DFT results

formula, system, functional, remark, shortest bond length Si-N [Å], longest bond length Si-N [Å], bond length Si-F (to the adsorbate) [Å]
amorphous Si₃N₄ slab terminated by NH₂ (4.3 nm⁻²) and NH (4.3 nm⁻²), "surface Si atom (bonded to 5 N, and to F of the adsorbate; 3.0 Å below the adsorbate-free surface's top heavy atom) beside reacted NF3 (split into N2 (with N from the slab, with no bond to the surface), 2 × F (on Si) and HF (with H from the slab, with no bond to the surface)), coverage 0.86 per nm²", r2SCAN+rVV10, "one small patch, and a learned potential made the glass; the surface is metastable, as it has a lower form; other products may be lower", 1.74, 2.20, 1.75